Simulation summary

Q: What does HISS give for Ir on Hf's site in monoclinic HfO2 (space group P21/c) (net spin 0 μB at charge -5 and 1 μB at charge -6, in a metastable form at charge -5) (remark: the same atoms are lower as another defect; an unsure charge correction; such values missed their lab check)?
A: The vertical photoionization energy (electron release from charge -6) is 1.74 eV.